First-principles data

r²SCAN run on ScCo2Si2 [I4/mmm] finished: redness minus yellowness (a* − b*) = 6
r²SCAN run on ScCo2Al [No. 225] finished: redness minus yellowness (a* − b*) = -1
r²SCAN run on Ruddlesden-Popper Sr2MoO4 finished: redness minus yellowness (a* − b*) = -39
GGA-PBEsol run on CuZnGe [No. 216], wavelength: 633, thickness: 10 finished: redness minus yellowness (a* − b*) = 13
GGA-PBEsol run on Ca2ZnAl3 [No. 166], wavelength: 633, thickness: 10 finished: redness minus yellowness (a* − b*) = -5
r²SCAN run on Li6Cu8Cd15 [No. 166], wavelength: 633, thickness: 10 finished: redness minus yellowness (a* − b*) = -14
r²SCAN run on LiIrB [Fddd] finished: redness minus yellowness (a* − b*) = 1
r²SCAN run on CaMgAl4 [F-43m] finished: redness minus yellowness (a* − b*) = 0.00